| formula | system | theory | remark | result |
|---|---|---|---|---|
| amorphous Si3N4 surface with 4.3 NH2 nm⁻² and 4.3 NH nm⁻² | reaction [C5H7O2]* + Ru(PhEt)(Et-chd) → [C5H7O2]Ru(PhEt)* + Et-chd (Ru(PhEt)(Et-chd) = (1-ethyl-1,4-cyclohexadiene)(ethylbenzene)ruthenium) at a full inhibitor layer of acetylacetone (enol) (bound by Hacac + NH2* → C5H7O2* + NH3; 3.4 per nm²), 1.16 nm² surface unit cell, gas-phase pressure of 10 Pa | transition-state theory on optB88-vdW//r2SCAN+rVV10 | not checked against measurements; crowded by its periodic images; from a constrained structure, not a true saddle; its edge-sharing tetrahedra may be unusually reactive; one patch of a glass that a learned potential made; the products lie above the transition state; the slab has a lower form; with estimated vibrations | log10 of net reaction events per site per second at 150 °C, disregarding competing reactions -23.0; log10 of net reaction events per site per second at 250 °C, disregarding competing reactions -18.6; log10 of net reaction events per site per second at 350 °C, disregarding competing reactions -15.6 |
| bare Cu(111) | reaction [C2H3O2]* + AlMe2(OiPr) → Me* + [C2H3O2]AlMe(OiPr)* (AlMe2(OiPr) = isopropoxodimethylaluminium) at a full inhibitor layer of acetic acid (bound by AcOH → C2H3O2* + ½ H2; 6.7 per nm²), 1.48 nm² cell, gas at 10 Pa | transition-state theory on rev-vdW-DF2//r2SCAN+rVV10 | not checked against measurements; a chelated product may be lower; from a constrained structure, not a true saddle; with estimated vibrations | log10 of net reaction events per site per second at 150 °C, disregarding competing reactions -4.6; log10 of net reaction events per site per second at 250 °C, disregarding competing reactions -4.0; log10 of net reaction events per site per second at 350 °C, disregarding competing reactions -3.6 |
| α-cristobalite SiO2(101) surface with a single-silanol density of 4.9 nm⁻² | reaction O-[C3H9Si]* + MoO2Cl2 → O-MoOCl2(O[C3H9Si])* at a full inhibitor layer of (dimethylamino)trimethylsilane (bound by SiMe3(NMe2) + H* → SiC3H9* + C2H7N; 2.5 per nm²), less one molecule per cell,, 1.63 nm² surface unit cell, gas-phase pressure of 10 Pa | transition-state theory on HSE06-D3(BJ)//r2SCAN+rVV10 | not checked against measurements; the product can fall back, so it assumes a further step that takes 1 s; with estimated vibrations | log10 of net reaction events per site per second at 250 °C, disregarding competing reactions -15.2; log10 of net reaction events per site per second at 400 °C, disregarding competing reactions -12.0; log10 of net reaction events per site per second at 550 °C, disregarding competing reactions -10.7 |
| bare (110) face of molybdenum | reaction MoCp2H2 → C10H11Mo* + H* (by C-H scission; MoCp2H2 = bis(cyclopentadienyl)dihydridomolybdenum) at a full inhibitor layer of acetylacetone (enol) (bound by Hacac → C5H7O2* + ½ H2; 3.3 per nm²), 1.54 nm² surface unit cell, gas-phase pressure of 10 Pa | transition-state theory on optB88-vdW//r2SCAN+rVV10 | not checked against measurements; a higher saddle may lie on the way; a product has no bond to the surface, and might desorb; with estimated vibrations | log10 of net reaction events per site per second at 150 °C, disregarding competing reactions -36.2; log10 of net reaction events per site per second at 250 °C, disregarding competing reactions -29.5; log10 of net reaction events per site per second at 350 °C, disregarding competing reactions -24.9 |